Calculated properties

Within r2SCAN meta-GGA, Al4Ta5 (P6_3/mcm) is found to have an interband ε2 (0.5 eV) of 57, an interband ε2 (0.75 eV) of 50, an interband ε2 (1 eV) of 40, an interband ε2 (1.25 eV) of 36, an interband ε2 (1.5 eV) of 29 and an interband ε2 (2 eV) of 20. Within r2SCAN meta-GGA, Sc2Zn2Ga3 (Cmcm) is found to have an interband ε2 (3 eV) of 17 and an interband ε2 (5 eV) of 10. Within r2SCAN meta-GGA, Ca2MgRhSr (P4/mmm) is found to have an interband ε2 (0.5 eV) of 36, an interband ε2 (0.75 eV) of 34, an interband ε2 (1 eV) of 20, an interband ε2 (1.25 eV) of 14, an interband ε2 (1.5 eV) of 12 and an interband ε2 (2 eV) of 9.6. Within r2SCAN meta-GGA, La2Pd3PtZn4 (P-4m2) is found to have an interband ε2 (0.5 eV) of 99, an interband ε2 (0.75 eV) of 55, an interband ε2 (1 eV) of 39, an interband ε2 (1.25 eV) of 26, an interband ε2 (1.5 eV) of 19 and an interband ε2 (2 eV) of 13. Hf2Mg3N6Nb (C2/m) was studied in r2SCAN meta-GGA, where its interband ε2 (3 eV) equals 6.7 and its interband ε2 (5 eV) equals 4.5. Within r2SCAN meta-GGA, RhSbSn (P2_1/c) is found to have an interband ε2 (0.5 eV) of 41, an interband ε2 (0.75 eV) of 24, an interband ε2 (1 eV) of 13, an interband ε2 (1.25 eV) of 9.3, an interband ε2 (1.5 eV) of 11 and an interband ε2 (2 eV) of 18. Nb2MnSi3 (P63/mmc) was studied in r2SCAN meta-GGA, where its interband ε2 (3 eV) equals 24 and its interband ε2 (5 eV) equals 13. Ru2ZrSn (P4/mmm) was studied in r2SCAN meta-GGA, where its interband ε2 (3 eV) equals 20 and its interband ε2 (5 eV) equals 15. Within r2SCAN meta-GGA, ZnIn2Sn (P4/mmm) is found to have an interband ε2 (0.5 eV) of 56, an interband ε2 (0.75 eV) of 39, an interband ε2 (1 eV) of 56, an interband ε2 (1.25 eV) of 55, an interband ε2 (1.5 eV) of 31 and an interband ε2 (2 eV) of 22. LaYGa2 (Fm-3m) was studied in r2SCAN meta-GGA, where its interband ε2 (3 eV) equals 14 and its interband ε2 (5 eV) equals 5.2. Within r2SCAN meta-GGA, Sr2AgIn3Al4 (P-4m2) is found to have an interband ε2 (3 eV) of 18 and an interband ε2 (5 eV) of 4.4. Within r2SCAN meta-GGA, AlIr2Li2Mg3 (P-4m2) is found to have an interband ε2 (0.5 eV) of 62, an interband ε2 (0.75 eV) of 32, an interband ε2 (1 eV) of 37, an interband ε2 (1.25 eV) of 28, an interband ε2 (1.5 eV) of 20 and an interband ε2 (2 eV) of 14. CoHfIrMg (F-43m) was studied in r2SCAN meta-GGA, where its interband ε2 (0.5 eV) equals 41, its interband ε2 (0.75 eV) equals 34, its interband ε2 (1 eV) equals 28, its interband ε2 (1.25 eV) equals 20, its interband ε2 (1.5 eV) equals 16 and its interband ε2 (2 eV) equals 18. Within r2SCAN meta-GGA, Ni4TaZn5 (P4/mmm) is found to have an interband ε2 (3 eV) of 10 and an interband ε2 (5 eV) of 8.2. Within r2SCAN meta-GGA, Sc2CuSi (Amm2) is found to have an interband ε2 (3 eV) of 8.3 and an interband ε2 (5 eV) of 8.8. Within r2SCAN meta-GGA, Ca2Cu4Ni3 (Fmmm) is found to have an interband ε2 (3 eV) of 8.3 and an interband ε2 (5 eV) of 6.9. CaGa4Pt (Cmcm) was studied in r2SCAN meta-GGA, where its interband ε2 (0.5 eV) equals 85, its interband ε2 (0.75 eV) equals 63, its interband ε2 (1 eV) equals 41, its interband ε2 (1.25 eV) equals 29, its interband ε2 (1.5 eV) equals 31 and its interband ε2 (2 eV) equals 21. Within r2SCAN meta-GGA, MgPd5Sb (P4/mmm) is found to have an interband ε2 (0.5 eV) of 30, an interband ε2 (0.75 eV) of 22, an interband ε2 (1 eV) of 27, an interband ε2 (1.25 eV) of 47, an interband ε2 (1.5 eV) of 34 and an interband ε2 (2 eV) of 20. PdSc2Zn (P4/mmm) was studied in r2SCAN meta-GGA, where its interband ε2 (0.5 eV) equals 56, its interband ε2 (0.75 eV) equals 18, its interband ε2 (1 eV) equals 18, its interband ε2 (1.25 eV) equals 15, its interband ε2 (1.5 eV) equals 14 and its interband ε2 (2 eV) equals 9.3. Ir3SrZn2 (P6/mmm) was studied in r2SCAN meta-GGA, where its interband ε2 (0.5 eV) equals 37, its interband ε2 (0.75 eV) equals 45, its interband ε2 (1 eV) equals 59, its interband ε2 (1.25 eV) equals 58, its interband ε2 (1.5 eV) equals 34 and its interband ε2 (2 eV) equals 26. silver gallium ditelluride (R3m) was studied in r2SCAN+rVV10, where its interband ε2 (0.5 eV) equals 8.3, its interband ε2 (0.75 eV) equals 6.0, its interband ε2 (1 eV) equals 5.3, its interband ε2 (1.25 eV) equals 4.5, its interband ε2 (1.5 eV) equals 5.7 and its interband ε2 (2 eV) equals 3.6. CaInSn2 (P4/mmm) was studied in r2SCAN meta-GGA, where its interband ε2 (0.5 eV) equals 86, its interband ε2 (0.75 eV) equals 49, its interband ε2 (1 eV) equals 39, its interband ε2 (1.25 eV) equals 32, its interband ε2 (1.5 eV) equals 26 and its interband ε2 (2 eV) equals 17. Ag4Au3Zn (C2/m) was studied in r2SCAN meta-GGA, where its interband ε2 (0.5 eV) equals 61, its interband ε2 (0.75 eV) equals 30, its interband ε2 (1 eV) equals 25, its interband ε2 (1.25 eV) equals 18, its interband ε2 (1.5 eV) equals 10 and its interband ε2 (2 eV) equals 4.6. Ag4Al7Zn (P-3m1) was studied in r2SCAN meta-GGA, where its interband ε2 (0.5 eV) equals 185, its interband ε2 (0.75 eV) equals 122, its interband ε2 (1 eV) equals 59, its interband ε2 (1.25 eV) equals 42, its interband ε2 (1.5 eV) equals 35 and its interband ε2 (2 eV) equals 22.